Ru2Si2Zr (I4/mmm) | LAK | formation energy: -0.83 eV per atom
Ag8Al (I4/mmm) | HSE06 | formation energy: -0.03 eV per atom
Ga5Sr (P6/mmm) | HSE06 (remark: doubtful: it includes the strain energy of another functional's geometry) | formation energy: -0.25 eV per atom
Au2CuSn3 (Cmcm) | SG4 (remark: doubtful: it includes the strain energy of another functional's geometry) | formation energy: -0.17 eV per atom
Hf3TiS4Se4 (Pm) | rVV10 | formation energy: -1.42 eV per atom
Al6AsSb5 (C2) | LDA (remark: doubtful: it includes the strain energy of another functional's geometry) | formation energy: -0.18 eV per atom
Se10Sn3V2 (C2/m) | rVV10 | formation energy: -0.38 eV per atom
CrInO2 (R-3m) | PBEsol | formation energy: -1.54 eV per atom